Computed values

1. wurtzite GaN (P6_3mc), V_{Ga}-V_{N} associate, charge +1, spin 1/2, about C1 symmetry, nucleus: Ga with 4 N at 1.93 to 1.96 Å, 1.93 Å from the atom with the most spin: PBEsol on HSE06 geometries (remark: the isotropic part lacks core polarization) ⁶⁹Ga isotropic hyperfine coupling -75.7 MHz, b(⁶⁹Ga) (axial hf term, A∥ = a + 2b) 1.41 MHz
2. ZnGaInO4 (P2/m), Al_{Zn}-O_{i} associate, Ga and Zn ordered in rows, charge 0, spin 1/2, about C1 symmetry, nucleus: Ga with 4 O at 1.82 to 1.91 Å, 3.43 Å from the atom with the most spin: DD-PBE0 on HSE06 geometries (remark: this charge is never the stable one; the isotropic part lacks core polarization) ⁶⁹Ga isotropic hyperfine coupling -40.6 MHz, b(⁶⁹Ga) (axial hf term, A∥ = a + 2b) 3.31 MHz
3. zinc-blende GaAs (F-43m), vacancy of As next to interstitial H, charge -1, spin 1/2, about C1 symmetry, nucleus: Ga with 4 As at 2.45 to 2.46 Å, 4.14 Å from the atom with the most spin: HSE (remark: this charge is never the stable one; the isotropic part lacks core polarization) ⁶⁹Ga isotropic hyperfine coupling 116 MHz, b(⁶⁹Ga) (axial hf term, A∥ = a + 2b) 7.15 MHz
4. β-Ga2O3 (C2/m), Co_{Ga}, charge +1, spin 1/2, on the Ga site with 6 O at a mean 2.00 Å, about Cs symmetry, nucleus: Ga with 4 O at 1.82 to 1.90 Å, 3.3 Å from the atom with the most spin: PBEsol on HSE06 geometries (remark: the isotropic part lacks core polarization) ⁶⁹Ga isotropic hyperfine coupling 7.58 MHz, b(⁶⁹Ga) (axial hf term, A∥ = a + 2b) 1.76 MHz
5. zinc-blende GaP (F-43m), O_{P}, charge 0, spin 1/2, about C3v symmetry, nucleus: Ga with 1 O at 2.00 Å and 3 P at 2.36 to 2.40 Å, 3.74 Å from the atom with the most spin, mean of 3 alike: r²SCAN on HSE06 geometries (remark: the isotropic part lacks core polarization; in a test radical the isotropic part was over 25% off the all-electron value) ⁶⁹Ga isotropic hyperfine coupling 63.8 MHz, b(⁶⁹Ga) (axial hf term, A∥ = a + 2b) 5.46 MHz
6. bixbyite In2O3 (Ia-3), Ga_{In}, charge +1, spin 1/2, on the In site with 6 O at a mean 2.18 Å, about C1 symmetry, nucleus: Ga with 6 O at 1.97 to 2.13 Å, part of the defect, 2.13 Å from the atom with the most spin: DD-PBE0 on HSE06 geometries (remark: the isotropic part lacks core polarization) ⁶⁹Ga isotropic hyperfine coupling -45.2 MHz, b(⁶⁹Ga) (axial hf term, A∥ = a + 2b) -0.67 MHz
7. rutile TiO2 (P4_2/mnm), Ga_{Ti}, charge 0, spin 1/2, about C1 symmetry, nucleus: Ga with 6 O at 1.93 to 2.04 Å, part of the defect, 2.04 Å from the atom with the most spin: PBEsol on HSE06 geometries (remark: the isotropic part lacks core polarization) ⁶⁹Ga isotropic hyperfine coupling -55.3 MHz, b(⁶⁹Ga) (axial hf term, A∥ = a + 2b) -0.49 MHz